Calculated properties

Formula; Symmetry; Method; Remark; E_f [eV atom⁻¹]
Ga5N2Sb3; R3m, no. 160; BEEF-vdW; -; 0.20
ordered Mo0.5W0.5N; P-6m2, no. 187; hybrid DFT (HSE06); doubtful: it includes the strain energy of another functional's geometry; 0.17
MgTa3C; Pm-3m; BLYP; doubtful: it includes the strain energy of another functional's geometry; -0.05
TaMo4N5; Amm2, no. 38; DFT-PBEsol; -; -0.67
Ag2SnSe2Te; Cmc21; SOGGA; -; -0.11
YSeO3F; P21/m; DFT (r2SCAN); -; -2.58
Li2TlAlSe2S2; C2; r²SCAN+rVV10; -; -1.07
BeZn3S4; R3m; DFT (r2SCAN); -; -1.01
NbZr2Zn3; P4/mmm, no. 123; DFT-PBEsol; -; -0.17
Rb2KTlI4; P2/m, no. 10; DFT (LDA); -; -1.53
CaMgAu2Ga; I-4m2, no. 119; DFT (r2SCAN); -; -0.64
Y2Zr2PbSb; Imma, no. 74; DFT-PBEsol; -; -0.69
ScZrGe; P4/nmm, no. 129; hybrid DFT (HSE06); -; -0.77
LiIn2BiI6; R3, no. 146; PET-MAD-S 1.6 (machine-learned potential); -; -0.82
CuAlSeS; Cm, no. 8; r²SCAN+SOC; -; -0.73
CaAl2Se4; I-4, no. 82; DFT-PBEsol; -; -1.14